Simulation summary

Experiment gives InAs (F-43m) a Poisson's ratio of 0.3, a longitudinal speed of sound of 4.35 km/s and a transverse speed of sound of 2.35 km/s. Experiment gives InAs (sphalerite, F-43m) a Debye temperature of 249 K (0 K). According to RPBE, B1 InAs has a stiffness matrix element C44 of 16.30 GPa, a Poisson's ratio (Hill) of 0.308, a polycrystalline longitudinal sound velocity of 3.721 km s⁻¹, a transverse wave speed cT in a polycrystalline solid of 1.959 km s⁻¹ and a ΘD (elastic) of 225.0 K.
According to rVV10, MoTaS4 in P-6m2 has a volume of 19.3 A^3/atom.
At the SevenNet-0 (machine-learned potential) level, CaSrTi2O6 in P4/mmm shows a volume of 12.0 A^3/atom.
At the r²SCAN level, Ti2Si3C5 in R3m (biaxially strained by +2.4% in the (0001) plane) shows a volume of 11.8 A^3/atom.
At the bond-order (force field) level, CdZnTe2 in R3m (+1% biaxial strain in the (0001) plane) shows a lowest optical phonon frequency at Γ (imaginary shown as negative) of 62.46 cm-1.
At the GGA-PBE level, Mg4LaCo in P-62m shows a largest atomic spin magnetic moment of 0.200 Bohr magnetons.
According to GGA-PBE, MoReTe4 in P-6m2 (at 3 GPa) has a density of states within about 0.2 eV of the Fermi energy of 0.583 states/eV per atom.
At the WC level, wurtzite CdTe in P63mc shows a lowest optical phonon frequency at Γ (imaginary shown as negative) of 22.30 cm-1.
At the r²SCAN+rVV10 level, Ge2C3 in R3m (biaxially strained by -2.25% in the (0001) plane) shows a volume of 10.6 A^3/atom.
At the r²SCAN level, Li2LaSn in Fm-3m shows a ΔEf of -0.55 eV atom⁻¹.
According to GGA-PBEsol, HfMoCo4 in F-43m has a ρ_calc of 11.45 g/cm3, a mean nearest-neighbour (NN) spacing of 2.489 Å, a lattice parameter a of 6.664 Å and an average of the 16 shortest interatomic distances from the Hf site of 2.793 Å.
At the MACE-MPA-0 (machine-learned potential) level, Fe2PtNi in Cmmm shows a bulk modulus B of 195 GPa.
At the GGA-PBEsol level, Zr3MoC4 in C2/m (+3% uniaxial deformation along [001]) shows a density of states within about 0.2 eV of the Fermi energy of 0.359 states/eV per atom, a strain energy Es of 13.53 meV atom⁻¹ and a uniaxial stress (tension positive) of 12.11 GPa.
According to GGA-PBE, CaZrNi10 in P6/mmm has a volume of 13.3 A^3/atom.
At the GGA-PBEsol level, YSc4GaN6 in P4mm shows a ρ_calc of 5.043 g/cm3, a mean nearest-neighbour (NN) spacing of 2.156 Å, a lattice parameter a of 3.189 Å, a cell length c of 13.68 Å and an average of the 6 shortest interatomic distances from the Ga site of 2.293 Å.
At the PBE+D3 level, AuAlO2 in R-3m (remark: doubtful) shows a density of states within about 0.2 eV of the Fermi energy of 0.050 states/eV per atom.